Simulation summary

Q: What does ωB97M-V//ωB97X-D3(BJ) give for the gas-phase dissociation Y(NH2)(OEt)2⁺ → Y(NH2)(OEt)⁺ + OEt (remark: not checked against measurements; a structure keeps a stray imaginary mode)?
A: The dissociation energy at 0 K is 2.20 eV.

Task: estimate the ωB97M-V//ωB97X-D3(BJ) result for the gas-phase dissociation Ti(OtBu)4⁻ → Ti(OtBu)3⁻ + OtBu (remark: not checked against measurements).
Answer: dissociation energy at 0 K 4.55 eV

Q: What does ωB97M-V//ωB97X-D3(BJ) give for the gas-phase dissociation Ti(tBu)(OMe)3⁻ → Ti(OMe)3⁻ + tBu (remark: not checked against measurements)?
A: The dissociation energy at 0 K is 2.35 eV.

Q: What does ωB97M-V//ωB97X-D3(BJ) give for the gas-phase dissociation NbCl5(NCMe)⁻ (in loosely held pieces) → NbCl5⁻ + MeCN (NCMe: acetonitrile) (remark: not checked against measurements; the ion may have a lower form)?
A: The dissociation energy at 0 K is 0.43 eV.

Task: estimate the ωB97M-V//ωB97X-D3(BJ) result for the gas-phase dissociation Zr(OMe)4(NHMe2)⁺ (in loosely held pieces) → Zr(OMe)4 + HNMe2⁺ (remark: not checked against measurements; DFT may falsely share the charge between the ion's pieces).
Answer: dissociation energy at 0 K 1.13 eV

Q: What does ωB97M-V//ωB97X-D3(BJ) give for the gas-phase dissociation RhCp(NCMe)⁺ (rearranged) → RhCp + MeCN⁺ (NCMe: acetonitrile) (remark: not checked against measurements)?
A: The dissociation energy at 0 K is 7.29 eV.

Task: estimate the ωB97M-V//ωB97X-D3(BJ) result for the gas-phase reaction SnF$_{4}$(C$_{2}$H$_{4}$)⁻ (weakly bound complex) → SnF$_{3}$(C$_{2}$H$_{4}$) + F⁻ (remark: not checked against measurements).
Answer: dissociation energy at 0 K 3.50 eV

Task: estimate the ωB97M-V//ωB97X-D3(BJ) result for the gas-phase dissociation MnEt(CO)4⁺ → MnEt(CO)3⁺ (rearranged) + CO (remark: not checked against measurements; far from the other functionals; the double hybrid and the other functionals disagree; a ground state's spin is unsure).
Answer: dissociation energy at 0 K 0.75 eV

Q: What does ωB97M-V//ωB97X-D3(BJ) give for the gas-phase dissociation Sn(dmae)2⁻ (rearranged) → Sn(dmae)⁻ (rearranged) + dmae (dmae: 2-dimethylaminoethoxo) (remark: not checked against measurements; the ion is at best metastable)?
A: The dissociation energy at 0 K is 3.43 eV.

Q: What does ωB97M-V//ωB97X-D3(BJ) give for the gas-phase dissociation MgCp(SiMe3)⁻ → MgCp + SiMe3⁻ (remark: not checked against measurements; the ion is at best metastable)?
A: The dissociation energy at 0 K is 1.61 eV.

Q: What does ωB97M-V//ωB97X-D3(BJ) give for the gas-phase dissociation TeMe(NHtBu)⁻ → Te(NHtBu) + CH3⁻ (remark: not checked against measurements)?
A: The dissociation energy at 0 K is 2.13 eV.

Task: estimate the ωB97M-V//ωB97X-D3(BJ) result for the gas-phase dissociation W(CO)4(NCMe)⁻ → W(CO)4⁻ + MeCN (NCMe: acetonitrile) (remark: not checked against measurements; the ion may have a lower form).
Answer: dissociation energy at 0 K 1.17 eV

Q: What does ωB97M-V//ωB97X-D3(BJ) give for the gas-phase dissociation LaH(iPr)2⁺ → La(iPr)2 + H⁺ (remark: not checked against measurements)?
A: The dissociation energy at 0 K is 10.11 eV.

Task: estimate the ωB97M-V//ωB97X-D3(BJ) result for the gas-phase dissociation CoCp(CO)(NMe3)⁺ → Co(CO)(NMe3)⁺ + Cp (remark: not checked against measurements; the double hybrid and the other functionals disagree).
Answer: dissociation energy at 0 K 2.78 eV

Task: estimate the ωB97M-V//ωB97X-D3(BJ) result for the gas-phase dissociation Ti(NHMe)(NMe2)3⁺ → Ti(NHMe)(NMe2)2 + NMe2⁺ (rearranged) (remark: not checked against measurements).
Answer: dissociation energy at 0 K 2.15 eV

Task: estimate the ωB97M-V//ωB97X-D3(BJ) result for the gas-phase dissociation PdCpH⁻ → PdCp⁻ (rearranged) + H (remark: not checked against measurements).
Answer: dissociation energy at 0 K 2.70 eV

Task: estimate the ωB97M-V//ωB97X-D3(BJ) result for the gas-phase dissociation MnCp(CO)2(N2)⁻ (in loosely held pieces) → Mn(CO)2(N2)⁻ + Cp (remark: not checked against measurements; the double hybrid and the other functionals disagree; a ground state's spin is unsure; spin-contaminated).
Answer: dissociation energy at 0 K 3.85 eV